DFT results

Q: What does DFT (PBEsol) give for Zn2Ge (space group Fm-3m)?
A: The formation energy per atom is 0.09 eV/atom.

Task: estimate the DFT (PBEsol) result for NbMn4Pb (space group F-43m).
Answer: C44 60.08 GPa, maximum local spin moment 1.053 Bohr magnetons, ν_VRH 0.358, aggregate compressional wave velocity V_P 5.145 km/s, polycrystalline shear wave velocity 2.422 km/s and Debye temperature (elastic) 341.5 K